Calculated properties

CaAg$_2$In, (10$\bar{1}$0) surface slab, thickness ≈ 8 Å, indices referred to the ordered cell; HISS; density of states within about 0.2 eV of the Fermi energy 0.461 states/eV per atom
TbB12 (space group Fm-3m), (001) surface, 7.4 Å film; HSE; density of states within about 0.2 eV of the Fermi energy 0.176 states/eV per atom; maximum site-projected spin moment 6.054 μ_B
Zr$_8$Sn(110) surface (space group I4/mmm), 13.6 Å thick layer; HSE; density of states within about 0.2 eV of the Fermi energy 1.272 states/eV per atom
TiWO$_3$(001) surface (space group C2/m), 13.3 Å thick layer; r²SCAN+D3(BJ); density of states within about 0.2 eV of the Fermi energy 0.583 states/eV per atom
MgTiZn$_2$(110) surface (space group Fm$\bar{3}$m), 11.1 Å thick layer; HSE; density of states within about 0.2 eV of the Fermi energy 0.407 states/eV per atom
LaIr$_2$GaGe(100) surface (space group P4/nmm), 8.4 Å thick layer; GGA-PBEsol; density of states within about 0.2 eV of the Fermi energy 0.584 states/eV per atom
Ag$_2$Cu$_3$ (space group I4/mmm); DFT-LDA; density of states within about 0.2 eV of the Fermi energy 0.296 states/eV per atom
Sb$_3$Se$_4$ (space group R$\bar{3}$m); DFT-LDA; density of states within about 0.2 eV of the Fermi energy 0.452 states/eV per atom; C$_{11}$ 70.84 GPa; C$_{12}$ 65.20 GPa; C$_{13}$ 39.18 GPa; C$_{33}$ 56.36 GPa; C$_{44}$ 26.72 GPa
La$_5$PAs$_4$ (space group Immm); DFT-LDA; density of states within about 0.2 eV of the Fermi energy 0.123 states/eV per atom
Ru$_4$Ni$_3$(001) surface (space group C2/m), 15.2 Å thick layer; GGA-PBEsol; density of states within about 0.2 eV of the Fermi energy 1.170 states/eV per atom
Hf$_2$Ni$_4$ZnAl(11$\bar{2}$0) surface (space group P$\bar{3}$m1), 10.1 Å thick layer; DFT-LDA; density of states within about 0.2 eV of the Fermi energy 0.658 states/eV per atom
Ge$_2$C(110) surface (space group I4$_1$/amd), 7.4 Å thick layer; GGA-PBEsol; density of states within about 0.2 eV of the Fermi energy 0.427 states/eV per atom
TiSe2 (space group R-3m), sheet, 1 layer; rVV10; density of states within about 0.2 eV of the Fermi energy 0.336 states/eV per atom
Zr$_2$IrP(010) surface (space group P2$_1$/m), 5.7 Å thick layer; r²SCAN; density of states within about 0.2 eV of the Fermi energy 0.838 states/eV per atom
WMo$_9$(110) surface (space group P4/mmm), 8.9 Å thick layer; r²SCAN+SOC (remark: doubtful); density of states within about 0.2 eV of the Fermi energy 0.856 states/eV per atom
Mg2Pd3Sn (space group P-3m1), (10-10) surface, 11.7 Å film; HSE; density of states within about 0.2 eV of the Fermi energy 0.305 states/eV per atom